Compound, Symmetry, System, Method, Remark, Result
BaMg2Sn2, P4/nmm, "(001) surface, ending in half a plane of Ba over Sn, 2 Mg, Sn and Ba and, on the other side, ending in half a plane of Ba over Sn", DFT-r2SCAN, -, mean specific surface energy 0.78 J/m^2; average isotropic surface stress (positive = tensile) 0.7 N/m
Ba(AsF6)2, P1, excess electron self-trapped as a small polaron, r²SCAN+rVV10, -, energy gain of the trapped state over the delocalized state 2.01 eV; energy level below the conduction band minimum 4.59 eV; structural distortion energy ΔE_dist 2.58 eV; hopping barrier 1.01 eV
InGaZnO4, P2/m, "W-for-In substitution paired with a F-for-O substitution (WIn–FO), ordered arrangement of the alloy atoms", PBE0, at or just beyond a band edge in HSE06, (2+/+) thermodynamic transition level above the valence band edge 3.56 eV; (2+/+) thermodynamic transition level below the conduction band edge 0.12 eV
KB21H18, C2, self-trapped hole (STH), DFT-r2SCAN, -, energy gain of the trapped state over the delocalized state 0.53 eV; level energy relative to the VBM (E − E_VBM) 1.26 eV; structural distortion energy ΔE_dist 0.73 eV